Q: What does HISS give for a Ga dangling bond (backed by three N) with Mg in place of the Ga near the interface of SiO2 on the polar faces of Al0.25Ga0.75N (0.6 Å into the Al0.25Ga0.75N from interface 1, the metal face, (0001), of Al0.25Ga0.75N against SiO2) (remark: one site in one model; a metastable level in HSE06; includes a wider rearrangement of the stack; a broken-symmetry spin state; its depth differs with its charge; the same calculation in HSE06 missed its lab check)?
A: The defect transition level (+2/+1) above EV of Al0.25Ga0.75N is 0.49 eV.